Computed values

r²SCAN+rVV10 run on triclinic C19H13ClF2N2O2 (space group No. 2) finished: average volume of carbon atoms by Bader partitioning = 9.8 Å3, average volume of hydrogen atoms by Bader partitioning = 5.9 Å3, average volume of oxygen atoms by Bader partitioning = 14.8 Å3, average volume of nitrogen atoms by Bader partitioning = 15.3 Å3, average volume of chlorine atoms by Bader partitioning = 29.4 Å3, average volume of fluorine atoms by Bader partitioning = 15.6 Å3
DFT (r2SCAN) run on orthorhombic NiPt (space group No. 65) finished: average volume of nickel atoms by Bader partitioning = 10.9 Å3, average volume of platinum atoms by Bader partitioning = 15.7 Å3
DFT (r2SCAN) run on trigonal Rb3Ac(BO3)2 (space group No. 164) finished: average volume of rubidium atoms by Bader partitioning = 26.1 Å3, average volume of actinium atoms by Bader partitioning = 22.0 Å3, average volume of boron atoms by Bader partitioning = 1.8 Å3, average volume of oxygen atoms by Bader partitioning = 18.1 Å3
DFT (r2SCAN) run on cubic TmCu4Ag (space group No. 216) finished: average volume of thulium atoms by Bader partitioning = 14.2 Å3, average volume of copper atoms by Bader partitioning = 13.5 Å3, average volume of silver atoms by Bader partitioning = 18.6 Å3
DFT (r2SCAN) run on hexagonal Zr2Se (space group No. 194) finished: average volume of zirconium atoms by Bader partitioning = 20.9 Å3, average volume of selenium atoms by Bader partitioning = 24.1 Å3
r²SCAN+rVV10 run on C6H16I2N2Pd (space group C2/c) finished: average volume of nitrogen atoms by Bader partitioning = 8.2 Å3, average volume of hydrogen atoms by Bader partitioning = 6.4 Å3, average volume of palladium atoms by Bader partitioning = 19.9 Å3, average volume of carbon atoms by Bader partitioning = 8.4 Å3, average volume of iodine atoms by Bader partitioning = 47.8 Å3
r²SCAN+rVV10 run on orthorhombic K2TcOCl5 (space group No. 62) finished: average volume of potassium atoms by Bader partitioning = 20.4 Å3, average volume of technetium atoms by Bader partitioning = 11.7 Å3, average volume of oxygen atoms by Bader partitioning = 16.1 Å3, average volume of chlorine atoms by Bader partitioning = 28.8 Å3
r²SCAN+U run on spiroffite-type Co2Te3O8 finished: average volume of cobalt atoms by Bader partitioning = 9.7 Å3, average volume of tellurium atoms by Bader partitioning = 19.9 Å3, average volume of oxygen atoms by Bader partitioning = 14.0 Å3
r²SCAN+rVV10 run on ScOF (space group Pmmn) finished: average volume of scandium atoms by Bader partitioning = 8.4 Å3, average volume of oxygen atoms by Bader partitioning = 12.9 Å3, average volume of fluorine atoms by Bader partitioning = 13.1 Å3
DFT (r2SCAN) run on tetragonal Zr3PdCu2 (space group No. 123) finished: average volume of zirconium atoms by Bader partitioning = 15.4 Å3, average volume of palladium atoms by Bader partitioning = 22.6 Å3, average volume of copper atoms by Bader partitioning = 18.8 Å3
DFT (r2SCAN) run on tetragonal ScNiAs2 (space group No. 129) finished: average volume of scandium atoms by Bader partitioning = 11.0 Å3, average volume of nickel atoms by Bader partitioning = 12.1 Å3, average volume of arsenic atoms by Bader partitioning = 21.2 Å3
DFT (r2SCAN) run on B2 ScIr (space group Pm-3m) finished: average volume of scandium atoms by Bader partitioning = 9.4 Å3, average volume of iridium atoms by Bader partitioning = 23.7 Å3